Rh(001) on TiO2(101) (anatase structure) | r2SCAN+rVV10 with HSE06 band edges | n-type Schottky barrier: 0.45 eV; vs measured: Rh on TiO2 (rutile): Schottky barrier for electrons 0 eV (n-type, in hydrogen atmosphere)
Au(111) on Y2Si2O7(110) (thortveitite structure) | r2SCAN+rVV10 with HSE06 band edges | n-type Schottky barrier: 3.51 eV
V on 6H-SiC(000-1) | r2SCAN with HSE06 band edges (remark: this method failed its lab check) | n-type Schottky barrier: 0.76 eV | p-type Schottky barrier: 2.14 eV
C2/m TaSb₂(201̄)/F4̄3m InAs(110) interface | r2SCAN+rVV10 with HSE06 band edges (remark: this method failed a lab check: a barrier's change between two metals on one substrate) | n-type Schottky barrier: -0.25 eV | p-type Schottky barrier: 0.54 eV
film of Ta₅Si₃ on Si(111), with O segregation | r2SCAN with HSE06 band edges (remark: this method failed its lab check) | n-type Schottky barrier: 0.63 eV | p-type Schottky barrier: 0.48 eV
Ccce AuSn₄(010)/Fm3̄m GeTe(100) interface | r2SCAN+rVV10 with HSE06 band edges (remark: this method failed a lab check: a barrier's change between two metals on one substrate) | n-type Schottky barrier: 0.43 eV | p-type Schottky barrier: -0.15 eV
Fm3̄m Ag(100)/Pca2₁ PtGeSe(010) interface | r2SCAN+rVV10 with HSE06 band edges (remark: this method failed a lab check: a barrier's change between two metals on one substrate) | n-type Schottky barrier: 0.27 eV | p-type Schottky barrier: 0.63 eV
Fm-3m TiN(100) on F-43m CdSe(100) | r2SCAN+rVV10 with HSE06 band edges (remark: this method failed a lab check: a barrier's change between two metals on one substrate) | n-type Schottky barrier: -0.36 eV | p-type Schottky barrier: 1.75 eV
Na on N-terminated diamond(110) | r2SCAN with HSE06 band edges (remark: this method failed its lab check) | n-type Schottky barrier: 2.86 eV | p-type Schottky barrier: 2.44 eV
Fm3̄m Rh(100)/P4/nmm BaHfN₂(001) interface | r2SCAN+rVV10 with HSE06 band edges (remark: this method failed a lab check: a barrier's change between two metals on one substrate) | n-type Schottky barrier: 1.21 eV | p-type Schottky barrier: 0.93 eV
film of Hf₅Si₃ on InGaP₂(110) | r2SCAN with HSE06 band edges (remark: this method failed its lab check) | n-type Schottky barrier: 0.90 eV | p-type Schottky barrier: 0.83 eV
film of Gd₅Si₃ on Si(001), with Zr segregation | r2SCAN with HSE06 band edges (remark: this method failed its lab check; 4f levels left out) | n-type Schottky barrier: 0.13 eV | p-type Schottky barrier: 0.99 eV